Computed values

free pair of neutral beryllium and palladium atoms, lowest electronic state found, spin-unrestricted | scalar-relativistic r2SCAN | ⟨S²⟩ value at R = 0.9 Å 0.00 | ⟨S²⟩ value at R = 1 Å 0.00 | ⟨S²⟩ value at R = 1.1 Å 0.00 | ⟨S²⟩ value at R = 1.2 Å 0.00 | ⟨S²⟩ value at R = 1.3 Å 0.00 | ⟨S²⟩ value at R = 1.4 Å 0.00
cyclo[C(O)CH2CH2CHCHCH2CH2CH](ads) + O(ads) → cyclo[C(O)CH2CHCHCHCH2CH2CH](ads) + OH(ads) on Cu(111) | r2SCAN+rVV10//rev-vdW-DF2 (remark: not checked against measurements) | energy change of the surface reaction, each species adsorbed on its own -0.46 eV